r²SCAN+rVV10 run on P21/c Hf0.5Zr0.5O2 with 9.38% of the cations replaced by Ga and 9.38% by V, fully relaxed, single Hf13Zr13Ga3V3O64 SQS finished: mean bond length of Ga = 1.948 Å